- a-In-Zn-O (cation ratio In:Zn = 1:3), O atom (bonded to 1 In and 4 Zn; 3.29 Å from the defect) at an O vacancy (charge +2; the missing O was bonded to 4 Zn; nearest metals Zn at 1.8 Å, Zn at 1.9 Å, Zn at 2.0 Å, Zn at 2.1 Å and Zn at 3.0 Å): r²SCAN (remark: such values missed their lab check; a learned potential made the glass) quadrupole coupling C_Q of ¹⁷O 1.77 MHz, field-gradient asymmetry η 0.32
- amorphous In-Ga-Zn oxide (In:Ga:Zn = 3:2:1), O atom (bonded to 4 In; 3.11 Å from the defect) at an O vacancy holding one H (charge -1; as H on metal; the missing O was bonded to 2 In and 1 Ga; nearest metals Ga at 1.9 Å, In at 2.3 Å, In at 2.3 Å, In at 3.3 Å and In at 3.5 Å): LAK on r2SCAN geometries (remark: such values missed their lab check; a learned potential made the glass; it may ionize in a larger cell; metals trap two of the electrons, and in HSE06 such forms are almost never as stable as charge +1) quadrupole coupling C_Q of ¹⁷O 2.20 MHz
- a-In-Ga-O (cation ratio In:Ga = 1:1), O atom (bonded to 2 In and 1 Ga; 3.72 Å from the defect) at interstitial H (charge -1; as a hydroxyl; nearest metals Ga at 2.3 Å, Ga at 2.6 Å, In at 2.6 Å, In at 2.9 Å and Ga at 3.1 Å): LAK on r2SCAN geometries (remark: such values missed their lab check; a learned potential made the glass; metals trap two of the electrons, and in HSE06 such forms are almost never as stable as charge +1; includes a lasting rearrangement of the glass) quadrupole coupling C_Q of ¹⁷O 4.13 MHz
- a-In-Ga-O (cation ratio In:Ga = 1:2), O atom (bonded to 4 Ga at 1.90 to 2.17 Å), undefected host, quenched structure no. 5: HSE06 on r2SCAN geometries (remark: such values missed their lab check; a learned potential made the glass) quadrupole coupling C_Q of ¹⁷O -3.12 MHz
- amorphous InGaZnO_x (In/Ga/Zn molar ratio 3/1/1), O atom (bonded to 1 In and 2 Zn at 1.91 to 2.09 Å), undefected host, quenched structure no. 8: HSE06 on r2SCAN geometries (remark: such values missed their lab check; a learned potential made the glass) quadrupole coupling C_Q of ¹⁷O 5.09 MHz
- amorphous In-Zn oxide (In:Zn = 1:5), O atom (bonded to 1 In and 3 Zn; 2.96 Å from the defect) at an O vacancy (charge 0; the missing O was bonded to 2 In and 2 Zn; nearest metals In at 1.7 Å, Zn at 1.9 Å, Zn at 2.1 Å, In at 2.9 Å and Zn at 3.2 Å): LAK on r2SCAN geometries (remark: such values missed their lab check; a learned potential made the glass; it may ionize in a larger cell) quadrupole coupling C_Q of ¹⁷O -3.12 MHz
- a-Ga-Zn-O (cation ratio Ga:Zn = 1:1), O atom (bonded to 2 Ga and 1 Zn; 3.46 Å from the defect) at an O vacancy (charge +2; the missing O was bonded to 2 Ga and 1 Zn; nearest metals Ga at 1.7 Å, Ga at 2.0 Å, Zn at 2.3 Å, Ga at 2.6 Å and Ga at 2.7 Å): HSE06 on r2SCAN geometries (remark: such values missed their lab check; a learned potential made the glass) quadrupole coupling C_Q of ¹⁷O -3.66 MHz
- amorphous InGaZnO_x (In/Ga/Zn molar ratio 1/3/6), O atom (bonded to 1 In, 1 Ga and 1 Zn; 2.91 Å from the defect) at an O vacancy with one H 2.9 Å away (charge -1; as H on metal; the missing O was bonded to 1 Ga and 3 Zn; the metals nearest to the vacant site are Zn at 1.7 Å, Ga at 1.7 Å, Zn at 1.7 Å, Zn at 2.6 Å and Zn at 2.9 Å): LAK on r2SCAN geometries (remark: such values missed their lab check; a learned potential made the glass; metals trap two of the electrons, and in HSE06 such forms are almost never as stable as charge +1) quadrupole coupling C_Q of ¹⁷O 4.58 MHz
- a-Ga-Zn-O (cation ratio Ga:Zn = 5:1), O atom (bonded to 1 Ga and 2 Zn at 1.82 to 2.01 Å), undefected host, quenched structure no. 6: r²SCAN (remark: such values missed their lab check; a learned potential made the glass) quadrupole coupling C_Q of ¹⁷O 5.41 MHz, field-gradient asymmetry η 0.65
- a-Ga-Zn-O (cation ratio Ga:Zn = 1:5), O atom (of a hydroxyl; neighbours Ga at 1.90 Å (which has 4 O), Zn at 2.08 Å (4 O), Zn at 2.26 Å (5 O); H at 1.012 Å; 1.01 Å from the defect) at interstitial H (charge +1; as a hydroxyl; nearest metals Ga at 2.4 Å, Zn at 2.4 Å, Zn at 2.5 Å, Ga at 2.6 Å and Zn at 2.7 Å): r²SCAN (remark: such values missed their lab check; a learned potential made the glass; the sign means little, as η is near 1) quadrupole coupling C_Q of ¹⁷O 4.24 MHz, field-gradient asymmetry η 0.89
- amorphous Ga2O3, O atom (bonded to 3 Ga; 2.74 Å from the defect) at an O vacancy (charge +2; the missing O was bonded to 3 Ga; nearest metals Ga at 2.1 Å, Ga at 2.2 Å, Ga at 3.0 Å, Ga at 3.1 Å and Ga at 3.3 Å): r²SCAN (remark: such values missed their lab check; a learned potential made the glass) quadrupole coupling C_Q of ¹⁷O 4.26 MHz, field-gradient asymmetry η 0.73
- a-In-Zn-O (cation ratio In:Zn = 2:1), O atom (neighbours Zn at 1.92 Å (which has 4 O), In at 2.05 Å (5 O), In at 2.07 Å (6 O); 3.07 Å from the defect) at interstitial H (charge -1; as H on metal; nearest metals In at 1.8 Å, In at 2.0 Å, Zn at 2.9 Å, Zn at 3.1 Å and In at 3.4 Å): r²SCAN (remark: such values missed their lab check; a learned potential made the glass; usually not the lowest form at this charge) quadrupole coupling C_Q of ¹⁷O 4.85 MHz, field-gradient asymmetry η 0.58
- amorphous InGaZnO4 with a low mass density of 5.24 g cm⁻³, O atom (bonded to 2 In and 2 Ga; to 2 In and 1 Ga without the defect; 2.93 Å from the defect) at an O vacancy holding two H (charge 0; as two H on metals; the missing O was bonded to 1 In, 1 Ga and 1 Zn; nearest metals Ga at 1.7 Å, Zn at 2.0 Å, In at 2.6 Å, Zn at 3.0 Å and In at 3.6 Å): LAK on r2SCAN geometries (remark: such values missed their lab check; a learned potential made the glass; includes a lasting rearrangement of the glass; the sign means little, as η is near 1) quadrupole coupling C_Q of ¹⁷O 2.33 MHz
- a-In-Zn-O (cation ratio In:Zn = 1:2), O atom (bonded to 1 In and 2 Zn; to 2 In and 2 Zn without the defect; 1.89 Å from the defect) at interstitial H (charge +1; as a hydroxyl; nearest metals Zn at 2.4 Å, Zn at 2.5 Å, Zn at 2.6 Å, In at 2.7 Å and Zn at 3.0 Å): LAK on r2SCAN geometries (remark: such values missed their lab check; a learned potential made the glass) quadrupole coupling C_Q of ¹⁷O 4.42 MHz
- In2O3 in the amorphous phase, O atom (bonded to 3 In; 3.48 Å from the defect) at an O vacancy holding two H (charge 0; as two H on metals; the missing O was bonded to 3 In; nearest metals In at 2.2 Å, In at 2.3 Å, In at 2.4 Å, In at 3.2 Å and In at 3.2 Å): r²SCAN (remark: such values missed their lab check; a learned potential made the glass; the sign means little, as η is near 1) quadrupole coupling C_Q of ¹⁷O 3.14 MHz, field-gradient asymmetry η 0.92
- amorphous In-Ga oxide (In:Ga = 1:5), O atom (bonded to 3 Ga; to 1 In and 3 Ga without the defect; 3.93 Å from the defect) at an O vacancy (charge 0; the missing O was bonded to 1 In and 2 Ga; nearest metals In at 1.4 Å, Ga at 1.5 Å, Ga at 2.5 Å, In at 3.4 Å and Ga at 3.6 Å): HSE06 on r2SCAN geometries (remark: such values missed their lab check; a learned potential made the glass) quadrupole coupling C_Q of ¹⁷O 5.77 MHz
- amorphous Ga-Zn oxide (Ga:Zn = 2:1), O atom (bonded to 1 Ga and 2 Zn at 1.80 to 1.97 Å), defect-free, quenched sample 3: r²SCAN (remark: such values missed their lab check; a learned potential made the glass) quadrupole coupling C_Q of ¹⁷O 5.71 MHz, field-gradient asymmetry η 0.41
- amorphous InGaZnO_x (In/Ga/Zn molar ratio 2/3/1), O atom (bonded to 1 In and 2 Ga; 3.10 Å from the defect) at an O vacancy holding two H (charge +2; as one H on metal and a hydroxyl; the missing O was bonded to 1 In, 2 Ga and 1 Zn; nearest metals Ga at 1.8 Å, Ga at 2.3 Å, In at 2.4 Å, Zn at 2.8 Å and Ga at 3.4 Å): HSE06 on r2SCAN geometries (remark: such values missed their lab check; a learned potential made the glass) quadrupole coupling C_Q of ¹⁷O 5.31 MHz
- amorphous In-Ga-Zn oxide (In:Ga:Zn = 1:2:1), O atom (bonded to 2 In and 2 Ga at 1.85 to 2.36 Å), defect-free, quenched sample 5: r²SCAN (remark: such values missed their lab check; a learned potential made the glass) quadrupole coupling C_Q of ¹⁷O -2.09 MHz, field-gradient asymmetry η 0.71
- a-Ga-Zn-O (cation ratio Ga:Zn = 1:2), O atom (bonded to 4 Zn; 2.71 Å from the defect) at an O vacancy holding two H (charge +2; as one H on metal and a hydroxyl; the missing O was bonded to 1 Ga and 3 Zn; nearest metals Ga at 1.7 Å, Zn at 2.3 Å, Zn at 2.8 Å, Zn at 3.0 Å and Zn at 3.4 Å): LAK on r2SCAN geometries (remark: such values missed their lab check; a learned potential made the glass; the sign means little, as η is near 1) quadrupole coupling C_Q of ¹⁷O 1.15 MHz
- a-In-Ga-O (cation ratio In:Ga = 2:1), O atom (bonded to 2 In and 1 Ga; 3.08 Å from the defect) at an O vacancy (charge 0; the missing O was bonded to 2 In and 1 Ga; nearest metals Ga at 1.5 Å, In at 1.9 Å, In at 2.4 Å, In at 3.2 Å and Ga at 3.3 Å): r²SCAN (remark: such values missed their lab check; a learned potential made the glass) quadrupole coupling C_Q of ¹⁷O 3.75 MHz, field-gradient asymmetry η 0.39
- amorphous In-Ga-Zn oxide (In:Ga:Zn = 2:1:2), O atom (bonded to 1 In and 2 Zn; 3.87 Å from the defect) at an O vacancy (charge +2; the missing O was bonded to 1 In, 1 Ga and 1 Zn; nearest metals Ga at 1.9 Å, Zn at 2.0 Å, In at 2.6 Å, Ga at 3.3 Å and Ga at 3.3 Å): r²SCAN (remark: such values missed their lab check; a learned potential made the glass; includes a lasting rearrangement of the glass) quadrupole coupling C_Q of ¹⁷O 5.77 MHz, field-gradient asymmetry η 0.34
- amorphous InGaZnO_x (In/Ga/Zn molar ratio 5/1/3), O atom (bonded to 4 In at 2.09 to 2.29 Å) (the lower in coupling of 2 such), undefected host, quenched structure no. 6: HSE06 on r2SCAN geometries (remark: such values missed their lab check; a learned potential made the glass) quadrupole coupling C_Q of ¹⁷O 1.67 MHz
- amorphous InGaZnO_x (In/Ga/Zn molar ratio 1/4/1), O atom (bonded to 2 Ga and 1 Zn; 3.25 Å from the defect) at an O vacancy (charge +2; the missing O was bonded to 3 Ga; nearest metals Ga at 1.7 Å, Ga at 2.3 Å, Ga at 2.3 Å, Ga at 3.4 Å and Ga at 3.6 Å): HSE06 on r2SCAN geometries (remark: such values missed their lab check; a learned potential made the glass) quadrupole coupling C_Q of ¹⁷O -5.04 MHz
- amorphous InGaZnO_x (In/Ga/Zn molar ratio 1/1/2), O atom (bonded to 1 In, 1 Ga and 2 Zn; 3.74 Å from the defect) at an O vacancy (charge +2; the missing O was bonded to 1 Ga and 3 Zn; nearest metals Zn at 1.7 Å, Zn at 2.4 Å, Ga at 2.4 Å, Zn at 3.0 Å and Ga at 3.3 Å): HSE06 on r2SCAN geometries (remark: such values missed their lab check; a learned potential made the glass; includes a lasting rearrangement of the glass) quadrupole coupling C_Q of ¹⁷O -3.12 MHz
- amorphous In-Zn oxide (In:Zn = 1:1), O atom (neighbours Zn at 1.91 Å (which has 4 O), Zn at 1.91 Å (4 O), In at 2.11 Å (5 O); 3.05 Å from the defect) at interstitial H (charge -1; as H on metal; nearest metals Zn at 1.6 Å, Zn at 1.7 Å, In at 3.3 Å, Zn at 3.5 Å and In at 3.6 Å): r²SCAN (remark: such values missed their lab check; a learned potential made the glass; usually not the lowest form at this charge) quadrupole coupling C_Q of ¹⁷O 4.57 MHz, field-gradient asymmetry η 0.48
- amorphous InGaZnO_x (In/Ga/Zn molar ratio 4/1/1), O atom (bonded to 3 In and 1 Zn; 2.79 Å from the defect) at interstitial H (charge -1; as a hydroxyl; nearest metals In at 2.6 Å, In at 2.7 Å, In at 2.7 Å, In at 2.7 Å and In at 2.7 Å): HSE06 on r2SCAN geometries (remark: such values missed their lab check; a learned potential made the glass; the structure isn't a minimum in HSE06; it may ionize in a larger cell; metals trap two of the electrons, and in HSE06 such forms are almost never as stable as charge +1) quadrupole coupling C_Q of ¹⁷O 1.87 MHz